According to r2SCAN+rVV10, orthorhombic FeTa4Se4 [Pbam, no. 55] has a net magnetization of 0.08 μB/atom.
At the r2SCAN level, tetragonal La5Si2Bi [I4/mcm, no. 140] shows a net magnetization of 0.26 μB/atom.
According to r2SCAN+U, monoclinic RbMn3O8 [C2/m, no. 12] has a net magnetization of 0.00 μB/atom.
At the r2SCAN level, tetragonal MoMnPt2 [P4/mmm, no. 123] shows a net magnetization of 0.00 μB/atom.